DFT results

crystal; space group; case; functional; result
InSnSb; P3m1; -0.75% uniaxial strain along [0001]; r²SCAN; density of states within about 0.2 eV of the Fermi level 0.370 states/eV per atom
Al2WO6; P-31m; under 10 GPa; HSE; theoretical band gap 3.91 eV